Calculated properties

When an isolated system of one neutral yttrium atom and one neutral cesium atom (lowest state found, positive when the dipole vector (− to +) points toward Cs) is calculated with scalar-relativistic r2SCAN, the μ at 0.35 Å separation is -0.47 D, the μ at 0.4 Å separation is -1.92 D, the μ at 0.45 Å separation is -2.67 D, the μ at 0.5 Å separation is -2.58 D, the μ at 0.6 Å separation is -2.45 D and the μ at 0.7 Å separation is 1.81 D.
When gaseous B(SiH3)3 (name: tris(silyl)borane) is calculated with ωB97M-V without VV10//ωB97X-D3(BJ), the permanent dipole moment is 0.11 D.
We ran ωB97M-V without VV10//ωB97X-D3(BJ) on gaseous POBr3 (name: tribromooxophosphorus) and found that its permanent dipole moment is 2.65 D.
When gaseous Mo(N(CH3)2)3Cl is calculated with ωB97X-D3(BJ), the total dipole moment is 3.88 D.
We ran scalar-relativistic r2SCAN on an isolated pair of neutral Be and Pt atoms (lowest electronic state found, positive if the Pt end is positive) and found that its μ at 1.6 Å separation is -0.96 D.
When an isolated system of one neutral nitrogen atom and one neutral platinum atom (lowest state found, positive when the dipole vector (− to +) points toward Pt) is calculated with scalar-relativistic r2SCAN, the μ at 0.5 Å separation is -1.65 D, the μ at 0.6 Å separation is -1.63 D, the μ at 0.7 Å separation is -3.86 D, the μ at 0.8 Å separation is -3.21 D, the μ at 0.9 Å separation is -2.66 D and the μ at 1 Å separation is -2.03 D.
We ran ωB97M-V without VV10//ωB97X-D3(BJ) on gaseous TiBr2 (name: titanium dibromide) and found that its permanent dipole moment is 0.00 D.
When an isolated system of one neutral manganese atom and one neutral antimony atom (lowest state found, positive when the dipole vector (− to +) points toward Sb) is calculated with scalar-relativistic r2SCAN, the μ at 0.7 Å separation is 0.08 D, the μ at 0.8 Å separation is -2.94 D, the μ at 0.9 Å separation is -2.49 D, the μ at 1 Å separation is -2.96 D, the μ at 1.1 Å separation is -1.22 D and the μ at 1.2 Å separation is -1.03 D.
We ran ωB97M-V without VV10//ωB97X-D3(BJ) on gaseous SiF3(NH3) (name: amminetrifluorosilicon) and found that its permanent dipole moment is 5.85 D.
When gaseous Mo(C8H10)(CO)3 (C8H10 has SMILES Cc1cccc(C)c1) (from the crystal with space group P21/m, 2 formula units per primitive cell, hypothetical packing copied from the Cr analogue) is calculated with rev-vdW-DF2, the permanent dipole moment is 6.87 D, the harmonic frequency of the softest vibrational mode is 15 1/cm and the ⟨Mo–C⟩ is 2.234 Å.
When gaseous GaMe2(GeH3) is calculated with PBE0-D3(BJ), the permanent dipole moment is 1.43 D, the orbital energy of the HOMO is -7.04 eV, the calculated E_gap (HOMO-LUMO) is 5.71 eV, the zero-point energy (ZPE) is 246.1 kJ/mol, the standard entropy S° at 298 K is 420 J/(mol K) and the harmonic IR peak position of the most intense band is 771 1/cm.
When gaseous HfF4 is calculated with PBE0-D3(BJ), the permanent dipole moment is 0.00 D, the orbital energy of the HOMO is -12.18 eV, the calculated E_gap (HOMO-LUMO) is 11.22 eV, the zero-point energy (ZPE) is 21.0 kJ/mol, the standard entropy S° at 298 K is 327 J/(mol K) and the harmonic IR peak position of the most intense band is 661 1/cm.
We ran scalar-relativistic r2SCAN on an isolated system of one neutral antimony atom and one neutral platinum atom (lowest state found, positive when the dipole vector (− to +) points toward Pt) and found that its μ at 0.4 Å separation is 0.61 D, its μ at 0.45 Å separation is -0.36 D, its μ at 0.5 Å separation is 1.79 D, its μ at 0.6 Å separation is -1.94 D, its μ at 0.7 Å separation is -2.73 D and its μ at 0.8 Å separation is -2.88 D.
We ran PBE0-D3(BJ) on gaseous SiCl2(PH3) and found that its permanent dipole moment is 4.57 D, its orbital energy of the HOMO is -6.61 eV, its calculated E_gap (HOMO-LUMO) is 5.32 eV, its zero-point energy (ZPE) is 78.4 kJ/mol, its standard entropy S° at 298 K is 358 J/(mol K) and its harmonic IR peak position of the most intense band is 450 1/cm.
We ran scalar-relativistic r2SCAN on an isolated pair of neutral Sr and Pt atoms (lowest electronic state found, positive if the Pt end is positive) and found that its μ at 1.4 Å separation is -5.60 D, its μ at 1.5 Å separation is -5.67 D, its μ at 1.6 Å separation is -5.71 D, its μ at 1.8 Å separation is -5.92 D, its μ at 2 Å separation is -6.47 D and its μ at 2.2 Å separation is -7.24 D.
When gaseous Al(SiCl3)(CH3)Cl is calculated with ωB97X-D3(BJ), the total dipole moment is 2.59 D.
When gaseous Sn(OiPr)4 is calculated with PBE0-D3(BJ), the permanent dipole moment is 0.01 D, the orbital energy of the HOMO is -7.60 eV, the calculated E_gap (HOMO-LUMO) is 6.78 eV, the zero-point energy (ZPE) is 1030.3 kJ/mol, the standard entropy S° at 298 K is 669 J/(mol K) and the harmonic IR peak position of the most intense band is 1163 1/cm.
We ran scalar-relativistic r2SCAN on an isolated system of one neutral boron atom and one neutral calcium atom (lowest state found, positive when the dipole vector (− to +) points toward Ca) and found that its μ at 0.35 Å separation is 0.42 D, its μ at 0.4 Å separation is 0.01 D, its μ at 0.45 Å separation is -0.58 D, its μ at 0.5 Å separation is -1.27 D, its μ at 0.6 Å separation is 1.84 D and its μ at 0.7 Å separation is 2.44 D.
When gaseous Si(OCH3)2(CH2CH2CH3)(OSiH2OSiH2OSiH2OCH3) is calculated with ωB97X-D3(BJ), the total dipole moment is 0.87 D.
We ran ωB97M-V without VV10//ωB97X-D3(BJ) on gaseous Ir(CO)2 (name: dicarbonyliridium) and found that its permanent dipole moment is 0.00 D.
When gaseous B(CF3)Cl2 is calculated with PBE0-D3(BJ), the permanent dipole moment is 1.55 D, the orbital energy of the HOMO is -9.76 eV, the calculated E_gap (HOMO-LUMO) is 7.28 eV, the zero-point energy (ZPE) is 55.2 kJ/mol, the standard entropy S° at 298 K is 365 J/(mol K) and the harmonic IR peak position of the most intense band is 1045 1/cm.
When an isolated pair of neutral V and As atoms (lowest electronic state found, positive if the As end is positive) is calculated with scalar-relativistic r2SCAN, the μ at 2 Å separation is -3.83 D.
We ran ωB97X-D3(BJ) on gaseous IrH(C2H4)Cp(OH) and found that its total dipole moment is 3.56 D.
We ran scalar-relativistic r2SCAN on an isolated system of one neutral calcium atom and one neutral thallium atom (lowest state found, positive when the dipole vector (− to +) points toward Tl) and found that its μ at 0.3 Å separation is 2.83 D, its μ at 0.35 Å separation is 3.04 D, its μ at 0.4 Å separation is 0.82 D, its μ at 0.45 Å separation is -1.75 D, its μ at 0.5 Å separation is -2.24 D and its μ at 0.6 Å separation is -4.01 D.